Simulation summary

LDA + Kubo-Greenwood on PBEsol geometries gives randomly placed Mg atoms on Si sites in orthorhombic NiSi (nickel monosilicide) [Pnma] (mean over directions with stationary atoms, defect-to-lattice-site ratio 6.2:100, or 12% of the silicon positions) (remark: a cell changed shape, which a film might not allow) a residual electrical resistivity of 50.1 uOhm cm and a ratio of residual resistivity ρ_0 to defect content of 8.0 μΩ cm per % of sites.